Crystal, Symmetry, Theory, Remark, Result
PdSiW, Pnma, optB86b-vdW, doubtful: it includes the strain energy of another functional's geometry, ΔHf -0.18 eV per atom
Co3Fe4, I4/mmm, PET-OMat-S (machine-learned potential), -, elastic constant C44 120.5 GPa; Hill-averaged Poisson ratio 0.294; polycrystalline longitudinal elastic wave velocity vl 5.934 km s⁻¹; aggregate shear-wave velocity VS 3.207 km s⁻¹; ΘD (elastic) 472.1 K